Computed values

When O/Al(1 ML)/Os/Ir(111) (ε = +1%) is calculated with BEEF-vdW (VASP, cutoff ev: 600, free layers: 3, k points: 12, layers: 6, spin orbit: False), the adsorption energy ΔE_O at θ = 1/4 ML is -4.63 eV and the frequency of the oxygen vibration normal to the surface at 1/4 ML coverage is 462 cm⁻¹. We ran r2SCAN (VASP, unrelaxed, k points: 4, spin orbit: False) on Sn for Ge in plane 1 (site 3, with 1 Ni, 1 Ge and 2 Si as neighbours) at a contact of amorphous Ni0.50(Si,Ge)0.50 on Si0.5Ge0.5, sample 2 and found that its E_seg (bulk → site) is -0.25 eV and its change in electron barrier height (ΔΦ_B,n) is -0.006 eV. We ran r2SCAN (VASP, free layers: 2, k points: 12, layers: 4) on oxygen on two atomic layers of platinum supported on the (111) face of palladium and found that its adsorption energy ΔE_O at θ = 1/4 ML is -1.17 eV. When substitutional Ga on Ge site 7 of plane 4, with 3 Ge and 1 Si nearest neighbors, in wide sample 7 of an amorphous Ti₀.₅₀(Si,Ge)0.50 contact to Si₀.₅Ge₀.₅ is calculated with r²SCAN, the excess volume introduced by the dopant is -0.845 Å³, the post-dopant-removal residual energy is 0.00064 eV and the unrecovered volume change after removing the dopant (magnitude) is 0.33 Å³. When oxygen on Rh(111) at -2% strain, after 10 L of O2 at 450 K is calculated with the mean of r2SCAN and BEEF-vdW, the incremental adsorption energy per atom for the last O atoms is -1.26 eV and the average O adsorption energy is -1.76 eV. When the P-doped a-Ti₀.₅₀(Si,Ge)0.50/Si₀.₅Ge₀.₅ junction (dopant in place of Ge at film site 3, adjacent to 5 Ti and 2 Ge, sample 3) is calculated with a tunnelling model on HSE06+SOC, the log₁₀[ρ_c/(Ω cm²)] is -8.49. When an atom of potassium moving along the Si(III)-O-Si(IV) bridge (no. 8, bridging angle 133°) at the model A interface of silicon (111) and SiO₂ under an applied strain of -2.4% is calculated with HSE06, the ΔE_f referenced to the same atom in the Si crystal is -4.06 eV and the migration barrier E_m is 0.0900 eV. When oxygen adsorbed on Fe(110) strained by +2% is calculated with the mean of r2SCAN and BEEF-vdW, the adsorption energy ΔE_O at θ = 1/4 ML is -3.45 eV, the differential O adsorption energy from 1/4 to 1/2 ML is -2.37 eV, the E_ads(O) from 1/2 to 1 ML is -1.43 eV, the work-function change Δφ at 1/4 monolayer is 0.56 eV, the frequency of the oxygen vibration normal to the surface at 1/4 ML coverage is 465 cm⁻¹ and the swap energy of the two topmost layers of the oxygen-covered surface is 0.00 eV/atom. We ran a tunnelling model on HSE06+SOC on the phosphorus atom replacing silicon at film site 23, with 7 titanium and 2 silicon neighbours, in wide sample 7 of an amorphous Ti₀.₅₀Si₀.₅₀ contact to silicon and found that its log₁₀[ρ_c/(Ω cm²)] is -8.95. We ran r2SCAN (VASP) on O/Rh(1 ML)/Ru/Ag(111) (ε = +1.6%) and found that its adsorption energy ΔE_O at θ = 1/4 ML is -3.74 eV, its differential O adsorption energy from 1/4 to 1/2 ML is -3.81 eV and its E_ads(O) from 1/2 to 1 ML is -1.64 eV. When the Ru (10-12) GB with O at both interstitial site 1 and the large-volume substitutional site is calculated with r2SCAN (our DFT code, on a learned potential's structure), the resistance-area product is 0.761 fΩ m². We ran LDA (CP2K, on a learned potential's structure) on a Σ5(310) boundary in iridium with B occupying interstice 1 and N occupying interstice 2 and found that its resistance-area product is 0.786 fΩ m². We ran LDA (CP2K, on a learned potential's structure) on the Mo Σ3(111) CSL boundary with C solute in interstitial void no. 1 (3-fold simulation cell) and found that its resistance-area product is 0.803 fΩ m². We ran HSE06 (VASP, unrelaxed) on S for Ge in the film (site 3, with 4 Ti and 3 Si as neighbours) at a contact of amorphous Ti0.50(Si,Ge)0.50 on Si0.5Ge0.5, wide sample 3 and found that its E_seg (bulk → site) is -1.52 eV and its change in electron barrier height (ΔΦ_B,n) is -0.046 eV. We ran r2SCAN (CP2K, relaxed, arrangements: 3, test path: True) on the O–Si(IV)–O route for oxygen transport in non-crystalline SiO₂ (structure C, around site 60, 131° and 129° Si–O–Si linkages) and found that its migration barrier E_m is 2.38 eV. When a Σ5(210) Rh grain boundary with B at interstitial site 1 and P at the loose substitutional site is calculated with r²SCAN, the segregation energy per point defect is -1.27 eV, the grain boundary excess volume is 1.41 Å and the resistance-area product is 0.745 fΩ m².